crystal  space group  functional  remark  lowest energy among non-FM spin configurations, referenced to FM [meV per magnetic atom]
TaMoCo4ZnGa  No. 123  r2SCAN  -  100
Ba3MgMn6Cu2As6Te2  No. 44  r2SCAN  -  -392
Fe3AlC  R-3m  r2SCAN  -  -82
Fe2PdAl3  No. 47  r2SCAN  -  -34
VFe2B4  No. 71  r2SCAN  -  -21
CuNiF7  No. 2  r2SCAN  -  -10
YFeC  Pnma  r2SCAN  the magnetic order is undecided  -2
NaCu2O2  No. 12  r2SCAN+U  -  -6
Li27Mg6Mn5N22  No. 1  r2SCANh  -  1
Fe14O21·3H2O  No. 5  r2SCAN+U+rVV10  -  -256
Ca3RhBi3  No. 187  r2SCAN  the magnetic order is undecided  4
Cr2InC  No. 194  r2SCAN  -  -147
Ti3Mn3SnGe2  No. 189  r2SCAN  -  145
BeMn3O4  I-42m  r2SCAN+U  -  -189
TiTaMn6  Pmm2  r2SCAN  -  -35
ZnWO3  No. 70  r2SCAN+U  -  -259.8
Mn2CuGa  P4/mmm  r2SCAN  -  -18.4
Sc12Ti3Fe5Ni3Be  No. 160  r2SCAN  -  -5
ZnHfRuO6  No. 113  r2SCAN  the magnetic order is undecided  3
YFeOs  No. 74  r2SCAN  -  64
NiMnTi2N4  No. 123  r2SCAN  -  -205
FeNb3Se8  No. 164  r2SCAN+rVV10  -  -33
Li10Fe6V(PO4)8  No. 1  r2SCAN+U  the magnetic order is undecided  -14
Cu2OsTaO6  R-3  r2SCAN+U  -  -104